| Crystal | System | Method | Remark | Change in the same atom's Si 2p binding energy on introducing the defect [eV] |
|---|---|---|---|---|
| SiO2 on (111) silicon | Si atom (bonded to 3 Si at 2.36 to 2.37 Å; 0.0 Å from the defect's centre; 0.4 Å into the Si from the interface) at a Si dangling bond (backed by three Si, a centre of the Pb family) (charge -1; 0.4 Å into the Si from the interface) in a stack | r²SCAN ΔSCF on HSE06 geometries | atoms' shifts narrowly missed their lab check; one small model of the interface; the frozen core made Si's shifts 12% too large in test molecules | -1.52 |